DFT results

| formula | system | functional | remark | E$_{em}$ for electron capture at q = -1 (vertical, if radiative) [eV] | vertical defect-to-conduction-band transition energy, initial charge -2 [eV] | vertical transition energy for radiative hole capture, initial charge state -2 [eV] | vertical optical ionization energy, hole to the valence band, initial charge state -1 [eV] |
|---|---|---|---|---|---|---|---|
| 2H-AlN | point defect $\mathrm{Ru_{Al}}$, overall spin moment 2 μB when the defect charge is -1, 3 μB when it is -2 | r2SCAN meta-GGA | the spin is unsure; a lower electronic state was found; such energies were too low in their lab check | 0.16 | 2.16 | 2.75 | 4.74 |